SiO₂(001) [P4₁2₁2]/body-centered cubic W(100) junction by r²SCAN+rVV10 (remark: this method missed its lab check) → out-of-plane static εr of the film 3.86
trigonal GeO₂(101̄0)/monolayer MoS₂ junction by r²SCAN+rVV10 (remark: this method missed its lab check) → out-of-plane static εr of the film 6.47
LaYO₃(100)/Au(110) junction by r²SCAN+rVV10 (remark: this method missed its lab check) → out-of-plane static εr of the film 27.2
Fm-3m HfO2(111) on monolayer MoTe2 by r²SCAN+rVV10 (remark: it rests on a soft mode; this method missed its lab check) → out-of-plane static εr of the film 33.2